First-principles data

Within HSE06 on r²SCAN geometries, a Ga atom (bonded to 5 O; 3.91 Å from the defect) at an O vacancy holding two H (charge +2; as one H on metal and a hydroxyl; the missing O was bonded to 1 In, 2 Ga and 1 Zn; nearest metals Ga at 1.8 Å, Ga at 2.3 Å, In at 2.4 Å, Zn at 2.8 Å and Ga at 3.4 Å) in amorphous In-Ga-Zn oxide (In:Ga:Zn = 2:3:1) (remark: such values missed their lab check; a learned potential made the glass) is found to have a ⁷¹Ga quadrupolar coupling constant C_Q of -13.2 MHz.

surfaceward diffusion of C at C49-TiSi2(021) (Si termination) (axes a < c < b, 1.2 C atoms/nm², from its most stable site up to 2.37 Å deep to that on the surface) was studied in RPBE + harmonic transition-state theory on rescaled rev-vdW-DF2 geometries and vibrations (remark: not checked against measurements; the real surface would probably be partly covered by its own adatoms), where its base-10 logarithm of the rate constant in s⁻¹ at 200 °C equals 6.2, its base-10 logarithm of the rate constant in s⁻¹ at 300 °C equals 7.4 and its base-10 logarithm of the rate constant in s⁻¹ at 400 °C equals 8.3.

in-plane Ti diffusion in the Σ5 (210)/[001] symmetric tilt GB of BCC W was studied in GGA-PBEsol (remark: the same calculation in r2SCAN missed its lab check; may depend on the cell's width), where its vacancy-mediated migration barrier of substitutional Ti on W sites along [001], as an Ti–vacancy pair equals 2.71 eV and its diffusion barrier of the Ti interstitial or interstitialcy along [1-20] equals 2.38 eV.

the polar Pca2₁ phase of HfO2 with 6.25 cat.% Ca and compensating vacancies on 3.12% of O sites (epitaxially strained to the (001) plane of the polar phase at +2% biaxial strain, in its own lowest-energy orientation, single Hf30Ca2O62 SQS) was studied in r²SCAN+rVV10 (remark: not checked against measurements), where its min(a_pc, b_pc, c_pc) equals 4.972 Å, its intermediate pseudocubic lattice parameter equals 5.123 Å and its longest pseudocubic axis equals 5.346 Å.

Within PBEsol ΔSCF on r²SCAN+rVV10 geometries, an F atom (bonded to C; F-C 1.34 Å; one of 2 alike) of intact adsorbed hexafluorobutadiene on pristine Al(111) (surface coverage 0.91 nm⁻²) (remark: its lab check passed, but had no case like this; at best metastable, as a reacted form is lower) is found to have a F 1s binding energy (referenced to the Fermi level, calibrated to one measured line) of 686.89 eV.

Within RPBE//r²SCAN+rVV10, the etch step *Ga + *OH + HBr(g) → *Ga-Br + H2O(g) (HBr turning OH into H2O; once the site has reacted with 1 HBr) on uncovered (010) surface of beta-phase Ga2O3 (periodic slab with a lateral area of 1.37 nm²) (remark: not checked against measurements; the surface is metastable, as it has a lower form) is found to have an E_ads of the reactant (negative if bound) of -0.07 eV, a ΔE_rxn with reactants and products at infinite separation of 0.01 eV and a reaction energy from separated reactants to adsorbed products of -0.63 eV.

Within PBEsol on r²SCAN geometries, the recoil ejection of CuF from the surface of pristine Cu(111) after an uptake of 6.1 F atoms nm⁻² (kick along the outward normal to the group CuF as a whole with ligands that it shared with its neighbours, which has 9 Cu-Cu and 2 F-Cu bonds to the surface and whose Cu lies 1.44 Å below the highest atom, 0.66 nm² cell at 0 K) (remark: the same calculation in r2SCAN missed its lab check on differences between elements' cohesive energies) is found to have an E_removal (neutral CuF to infinite separation, unrelaxed) of 5.06 eV.

Within GGA-PBEsol, the band of the C-C stretch of CH3 bonded to C (mixed with the O-C stretch of CH2 bonded to C and O; the higher in wavenumber of 2 such; one mode per cell) at the reacting site after the step O-H* + Si(OEt)4 → O-Si(OEt)3* + EtOH on amorphous InGaZnO4 slab bearing 6.9 OH per square nanometer of surface (lateral cell size 1.2 nm²) (remark: not checked against measurements; one small patch, and a learned potential made the glass; the product may have lower forms; rough, from few k-points) is found to have an IR intensity per cell summed over both in-plane directions of 310 km/mol.

An O vacancy with added NH (charge +6; 0.6 Å into the amorphous In3GaZn2O8 from the interface; nearest its centre are H at 0.5 Å, N at 0.5 Å and O at 1.6 Å) in a stack of amorphous Al2O3 on an amorphous In3GaZn2O8 substrate was studied in PBEsol on HSE06 geometries (remark: atoms' shifts narrowly missed their lab check; one small model of the interface; includes a wider rearrangement of the stack; an unsure alignment; atoms move off their sites; the passivant doesn't stay bonded at the defect), where its defect-induced initial-state Ga 2p core-level shift for one atom 3.4 Å from the defect center equals 0.63 eV, its defect-induced initial-state Al 2p core-level shift for one atom 3.5 Å from the defect center equals 0.19 eV, its defect-induced initial-state O 1s core-level shift for one atom 3.6 Å from the defect center equals 1.56 eV and its defect-induced initial-state O 1s core-level shift for one atom 3.7 Å from the defect center equals 1.08 eV.

Within r²SCAN, Ti on Hf's site next to interstitial O in HfO2 (Pca21) (charge 0, at a 3-fold site of O, C1 symmetry, atom: the defect's O, with 1 O, 1 Ti and 2 Hf as neighbours) (remark: the structure may be metastable in r2SCAN) is found to have a largest wavenumber from the one-atom partial Hessian (rest of the lattice frozen) of 724 cm⁻¹, a middle principal Einstein frequency of the atom with the rest of the lattice held fixed of 451 cm⁻¹ and a ν̃_E (softest axis, all other atoms fixed) of 332 cm⁻¹.

Within PBEsol on r²SCAN geometries, Bi diffusion by exchange with a vacancy in purple plague (Fm-3m) (Al-site substitutional–vacancy pair, vacancy also on the Al site) (remark: not checked against measurements) is found to have a vacancy–solute binding energy, positive for attraction of 0.66 eV.

Within r²SCAN on r²SCAN+rVV10 geometries, a C atom (in C9H21O3Ti; bonded to 3 H and C; one of 6 alike) of the adsorbed product of the step O-H* + Ti(OiPr)4 → O-Ti(OiPr)3* + iPrOH on chlorinated α-Al2O3(0001) slab with a terminal Cl density of 5.1 nm⁻² and a bridging OH density of 5.1 nm⁻² (surface coverage 0.73 nm⁻²) (remark: the product may have lower forms) is found to have a net Bader charge of the carbon atom in the ground state of 0.01 e, a QTAIM charge of C in the presence of the core hole, including the hole's charge of -1.12 e, a Bader electron gain ΔN of the adsorbate in response to core ionization (overestimates the transferred charge) of 0.15 and an initial-state C 1s CLS range over like atoms (max − min) of 0.47 eV.

Within HSE06+D3(BJ), a near-interface O dangling-bond defect (O bonded to two Hf) with additional H in a-HfO2/monolayer WS2 (distance from interface 2 into the amorphous HfO2: 1.5 Å) (remark: one site in one model; shallow levels aren't counted; a lower structure may be missing) is found to have an energetically favored charge state across the whole bandgap of monolayer (ML) WS2 of 0.00 e.

The reaction B-N-H* + BCl3 → B-N-BCl2* + HCl (next cycle's ligand exchange; following N-H* + BCl3 → N-BCl2* + HCl and then N-BCl2* + NH3 → N-BCl(NH2)* + HCl and then N-BCl(NH2)* + NH3 → N-B(NH2)2* + HCl; the grafted B is bonded to one NH of the surface) on β-Si3N4(0001) with 6.0 NH2 and 6.0 NH per nm² (1.50 nm² cell) was studied in transition-state theory on HSE06-D3(BJ)//r²SCAN+rVV10 (remark: r2SCAN+rVV10 missed its lab check on barriers; the products lie above the transition state), where its log10 of the rate constant (s⁻¹) for reaction from the adsorbed state at 100 °C equals 9.4, its log10 of the rate constant (s⁻¹) for reaction from the adsorbed state at 200 °C equals 10.1, its log10 of the rate constant (s⁻¹) for reaction from the adsorbed state at 300 °C equals 10.6 and its log10 of the rate constant (s⁻¹) for reaction from the adsorbed state at 400 °C equals 10.9.

Within r²SCAN + T-matrix and Boltzmann transport, the Co_Ga defect in α-gallium nitride (net charge +2 per defect, number density 1 x 10^20/cm^3, scattering by free charge carriers excluded) (remark: this method missed its lab check on dopants that give free carriers; the defect's scattering is probably a little low; the change in the bonds probably reaches beyond the atoms calculated) is found to have a 300 K lattice thermal conductivity k_⊥c of 163 W/(m K) and a lattice thermal conductivity along the c axis at 300 K of 157 W/(m K).

The band of the symmetric Hf-C stretch of CH bonded to two C and Hf (mixed with the skeletal bend at Hf bonded to five C and three O; one mode per cell) at the reacting site before the step O-Hf(C5H5)(OH)2* + H2O → O-Hf(OH)3* + CpH (earlier: HfCp(NMe2)3 binds at O-H and loses NMe2 as HNMe2, then H2O replaces the grafted group's NMe2 with OH, releasing HNMe2 (twice)) on SiO2(101) (α-cristobalite, 4.9 single silanols/nm²) (lateral cell size 1.6 nm²) was studied in r²SCAN+rVV10 (remark: less sure, as it couples to atoms that were held), where its weight of the assigned motion in the band equals 54 %.

Within r²SCAN, an O atom (bonded to 1 Ga and 3 Zn; 3.22 Å from the defect) at an O vacancy with one H 2.1 Å away (charge +1; as H on metal; the missing O was bonded to 3 Ga; the metals nearest to the vacant site are Ga at 1.9 Å, Ga at 2.2 Å, Ga at 2.4 Å, Zn at 2.6 Å and Zn at 2.7 Å) in amorphous Ga-Zn oxide (Ga:Zn = 1:2) (remark: not checked against measurements; a learned potential made the glass; without the cell's charged background, about 0.2 eV higher per unit of positive charge; with the core hole its sign may differ) is found to have an O 1s XPS binding energy shift (initial-state approximation) referenced to the mean of all O sites in the defect-free film of 0.25 eV and a change in the atom's initial-state O 1s binding energy on introducing the defect of 0.16 eV.

Within rev-vdW-DF2, adsorbed SiH2I2 on Si-terminated CoSi2(111) carrying 9.0 pre-adsorbed Cl per nm² (simulation cell of 1.12 nm² in the surface plane) (remark: the surface itself rearranges; may include a further rebuilding of the surface) is found to have an iodine–silicon bond length in the adsorbate of 2.45 Å and a silicon–hydrogen bond length in the adsorbate of 1.49 Å.

The Mn_Zr defect in lead zirconate (Pbam) was studied in r²SCAN with HSE06 band edges (remark: this method missed its lab check on levels), where its ZPL energy for electron capture by the 0 charge state equals 2.04 eV, its relaxation energy E_rel (electron capture, initial charge 0) equals 1.29 eV, its avg. phonon energy (e⁻ capture at q = 0) equals 68 meV, its classical electron capture barrier ΔE_b (initial charge 0) equals 0.11 eV and its photoluminescence linewidth at 300 K for recombination of a conduction-band electron with the defect in charge state 0 equals 0.75 eV.

Within r²SCAN, an O atom (bonded to 3 Ga; 3.85 Å from the defect) at an O vacancy (charge +2; the missing O was bonded to 3 Ga; nearest metals Ga at 1.8 Å, Ga at 2.4 Å, Ga at 2.6 Å, Ga at 2.9 Å and Ga at 3.3 Å) in amorphous gallium-zinc oxide (5:1 Ga:Zn) (remark: such values missed their lab check; a learned potential made the glass; includes a lasting rearrangement of the glass) is found to have a ¹⁷O C_Q of 5.95 MHz and a η_Q of 0.37.

Within r²SCAN, Nb dopant at the coincident-lattice interphase boundary between Ru(0001) and body-centred cubic Ta(110) (most stable site, solute coverage 1 per 0.76 nm², surface-cell ratio 6:5, rotation angle 19.5°, Ta strain 0.2% and -1.8%) (remark: an idealized interface, with no sites tried inside the Ta) is found to have a distance between the niobium solute and its closest ruthenium neighbor of 2.64 Å, a Bader charge of the Nb solute of 1.32 e, an on-site moment of the Nb solute by Hirshfeld population analysis of 0.00 Bohr magnetons and a Voronoi polyhedral volume of the Nb solute atom of 14.0 Å3.

Within HSE06 ΔSCF on r²SCAN geometries, the nearest metal to an H on metal at an O vacancy holding one H (charge +1) in amorphous In-Ga oxide (In:Ga = 2:1) (remark: not checked against measurements; a learned potential made the glass; some sites aren't minima in HSE06; some sites include a lasting rearrangement of the glass) is found to have a Ga 2p XPS BE shift variability between sites where the probed atom is Ga (1 SD, n = 14) of 0.28 eV.

an individual aluminum atom adsorbed on Mo(110) bearing a (2×1) adlayer of oxygen in threefold-coordinated hollows at half-monolayer coverage (adsorbate–surface reactions permitted) was studied in r²SCAN+rVV10 (remark: this method missed its lab check; it reacts with the surface, and a lower structure may well be missing), where its E_bind vs. free atom (> 0 if bound) equals 3.56 eV.

Within r²SCAN+rVV10 with HSE06 band edges, the Ge_Sb defect in ordered AlSb0.75As0.25 (P-43m) (alloy with an ordered atomic arrangement) (remark: spin-orbit coupling matters here, and is left out; may be too deep; only probably shallow; this method missed its lab check) is found to have a charge-state transition level (0/-) referenced to the VBM of 0.11 eV and a charge-state transition level (0/-) under the CBM of 1.31 eV.